DFT results

[transition-state theory on PBEsol with r²SCAN+rVV10's prefactor] single W atom adsorbed on Ru(0001) at a biaxial strain of −3% (remark: not checked against measurements): Γ_hop per path in the easiest direction at 25 °C = 84 s⁻¹, Γ_hop per path in the easiest direction at 100 °C = 11000 s⁻¹, Γ_hop per path in the easiest direction at 250 °C = 2.7e+06 s⁻¹, Γ_hop per path in the easiest direction at 400 °C = 5.7e+07 s⁻¹
[transition-state theory on r²SCAN+rVV10] single W atom adsorbed on Cu(100) at a biaxial strain of −1.5% (remark: not checked against measurements; functionals disagree on its spin): Γ_hop per path in the easiest direction at 25 °C = 47 s⁻¹, Γ_hop per path in the easiest direction at 100 °C = 6700 s⁻¹, Γ_hop per path in the easiest direction at 250 °C = 1.9e+06 s⁻¹, Γ_hop per path in the easiest direction at 400 °C = 4.4e+07 s⁻¹
[transition-state theory on RPBE with r²SCAN+rVV10's prefactor] isolated Mo_ad on W(110) (biaxial tension, ε = 3%) (remark: not checked against measurements): Γ_hop per path in the easiest direction at 25 °C = 0.030 s⁻¹, Γ_hop per path in the easiest direction at 100 °C = 18 s⁻¹, Γ_hop per path in the easiest direction at 250 °C = 26000 s⁻¹, Γ_hop per path in the easiest direction at 400 °C = 1.5e+06 s⁻¹
[transition-state theory on PBEsol with r²SCAN+rVV10's prefactor] a single Ir adatom on Mo(110) (remark: the same calculation in r2SCAN+rVV10 missed its lab check on barriers): Γ_hop per path in the easiest direction at 25 °C = 0.024 s⁻¹, Γ_hop per path in the easiest direction at 100 °C = 14 s⁻¹, Γ_hop per path in the easiest direction at 250 °C = 19000 s⁻¹, Γ_hop per path in the easiest direction at 400 °C = 1e+06 s⁻¹
[transition-state theory on RPBE with PBEsol's prefactor] W/Rh(111) (single adatom) (remark: the same calculation in r2SCAN+rVV10 missed its lab check on barriers): Γ_hop per path in the easiest direction at 25 °C = 130000 s⁻¹, Γ_hop per path in the easiest direction at 100 °C = 3.8e+06 s⁻¹, Γ_hop per path in the easiest direction at 250 °C = 1.8e+08 s⁻¹, Γ_hop per path in the easiest direction at 400 °C = 1.6e+09 s⁻¹
[transition-state theory on RPBE] isolated Ru adatom on Co(0001) with 25% Zn in the top layer (remark: not checked against measurements; the added element's arrangement is assumed): Γ_hop per path in the easiest direction at 25 °C = 0.0084 s⁻¹, Γ_hop per path in the easiest direction at 100 °C = 6.4 s⁻¹, Γ_hop per path in the easiest direction at 250 °C = 13000 s⁻¹, Γ_hop per path in the easiest direction at 400 °C = 840000 s⁻¹
[transition-state theory on HSE06//r²SCAN+rVV10 with r²SCAN+rVV10's prefactor] individual Co adatom on the (2×1) reconstruction of Si(100) with all dimer atoms singly H-terminated (remark: the same calculation in r2SCAN+rVV10 missed its lab check on barriers; it lies within the top layers, so is no ordinary adatom): Γ_hop per path in the easiest direction at 25 °C = 7.3e-11 s⁻¹, Γ_hop per path in the easiest direction at 100 °C = 3.5e-06 s⁻¹, Γ_hop per path in the easiest direction at 250 °C = 0.79 s⁻¹, Γ_hop per path in the easiest direction at 400 °C = 730 s⁻¹
[transition-state theory on RPBE with r²SCAN+rVV10's prefactor] single adsorbed ruthenium atom on a pseudomorphic ruthenium double layer supported on Ir(111) (remark: not checked against measurements; the added element's arrangement is assumed): Γ_hop per path in the easiest direction at 25 °C = 540 s⁻¹, Γ_hop per path in the easiest direction at 100 °C = 54000 s⁻¹, Γ_hop per path in the easiest direction at 250 °C = 1e+07 s⁻¹, Γ_hop per path in the easiest direction at 400 °C = 1.9e+08 s⁻¹
[transition-state theory on RPBE with r²SCAN+rVV10's prefactor] a single Cu adatom on Ta(110) with In in a quarter of its top layer (remark: not checked against measurements; the added element's arrangement is assumed): Γ_hop per path in the easiest direction at 25 °C = 3.5 s⁻¹, Γ_hop per path in the easiest direction at 100 °C = 820 s⁻¹, Γ_hop per path in the easiest direction at 250 °C = 420000 s⁻¹, Γ_hop per path in the easiest direction at 400 °C = 1.3e+07 s⁻¹